1. TlLiI4 [I-4, No. 82]: G0W0 from r²SCAN (with r²SCAN's spin-orbit coupling added) calculated least direct gap by G0W0 with spin-orbit coupling 2.57 eV, calculated excess of the least direct gap over the band gap by G0W0 with spin-orbit coupling 0.00 eV
2. Hg2Ag2SiSeS4 [P1, No. 1]: G0W0 from r²SCAN (with r²SCAN's spin-orbit coupling added) calculated least direct gap by G0W0 with spin-orbit coupling 1.55 eV, calculated excess of the least direct gap over the band gap by G0W0 with spin-orbit coupling 0.15 eV
3. BiLaO2S [I4mm, No. 107]: G0W0 from r²SCAN (with r²SCAN's spin-orbit coupling added) calculated least direct gap by G0W0 with spin-orbit coupling 2.65 eV, calculated excess of the least direct gap over the band gap by G0W0 with spin-orbit coupling 0.03 eV
4. Sn3SiO5 [Cc, No. 9]: G0W0 from r²SCAN (with r²SCAN's spin-orbit coupling added) calculated least direct gap by G0W0 with spin-orbit coupling 2.77 eV, calculated excess of the least direct gap over the band gap by G0W0 with spin-orbit coupling 0.00 eV
5. AlSi3C3N [P3m1, No. 156]: G0W0 from r²SCAN calculated least direct gap by G0W0 with spin-orbit coupling 4.68 eV, calculated excess of the least direct gap over the band gap by G0W0 with spin-orbit coupling 1.24 eV
6. HfGe8Si3Se24 [P1, No. 1]: G0W0 from r²SCAN (with r²SCAN's spin-orbit coupling added) calculated least direct gap by G0W0 with spin-orbit coupling 2.59 eV, calculated excess of the least direct gap over the band gap by G0W0 with spin-orbit coupling 0.10 eV
7. TiSn2O4 [P42/mbc]: G0W0 from r²SCAN (with r²SCAN's spin-orbit coupling added) calculated least direct gap by G0W0 with spin-orbit coupling 2.48 eV, calculated excess of the least direct gap over the band gap by G0W0 with spin-orbit coupling 0.03 eV
8. cubic lutetium digermanate: G0W0 from r²SCAN (with r²SCAN's spin-orbit coupling added) calculated least direct gap by G0W0 with spin-orbit coupling 6.00 eV, calculated excess of the least direct gap over the band gap by G0W0 with spin-orbit coupling 0.16 eV
9. chalcopyrite Ga2AsP: G0W0 from r²SCAN (with r²SCAN's spin-orbit coupling added) calculated least direct gap by G0W0 with spin-orbit coupling 2.06 eV, calculated excess of the least direct gap over the band gap by G0W0 with spin-orbit coupling 0.00 eV
10. AuAlO2 [R-3m]: G0W0 from r²SCAN (with r²SCAN's spin-orbit coupling added) calculated least direct gap by G0W0 with spin-orbit coupling 2.49 eV, calculated excess of the least direct gap over the band gap by G0W0 with spin-orbit coupling 0.79 eV
11. MgAl2Te2S2 [R-3m]: G0W0 from r²SCAN (with r²SCAN's spin-orbit coupling added) calculated least direct gap by G0W0 with spin-orbit coupling 4.20 eV, calculated excess of the least direct gap over the band gap by G0W0 with spin-orbit coupling 0.72 eV
12. beryllium silicon nitride (BeSiN2) [P41212, No. 92]: G0W0 from r²SCAN calculated least direct gap by G0W0 with spin-orbit coupling 7.56 eV, calculated excess of the least direct gap over the band gap by G0W0 with spin-orbit coupling 0.24 eV
13. wurtzite magnesium monosulfide: G0W0 from r²SCAN calculated least direct gap by G0W0 with spin-orbit coupling 5.56 eV, calculated excess of the least direct gap over the band gap by G0W0 with spin-orbit coupling 0.00 eV
14. CdCsAs [P4/nmm, No. 129]: G0W0 from r²SCAN (with r²SCAN's spin-orbit coupling added) calculated least direct gap by G0W0 with spin-orbit coupling 0.97 eV, calculated excess of the least direct gap over the band gap by G0W0 with spin-orbit coupling 0.09 eV
15. As2SeS2 [C2/m]: G0W0 from r²SCAN (with r²SCAN's spin-orbit coupling added) calculated least direct gap by G0W0 with spin-orbit coupling 1.61 eV, calculated excess of the least direct gap over the band gap by G0W0 with spin-orbit coupling 0.20 eV
16. Mg3Ag2Te4 [P-43m, No. 215]: G0W0 from r²SCAN (with r²SCAN's spin-orbit coupling added) calculated least direct gap by G0W0 with spin-orbit coupling 1.92 eV, calculated excess of the least direct gap over the band gap by G0W0 with spin-orbit coupling 0.00 eV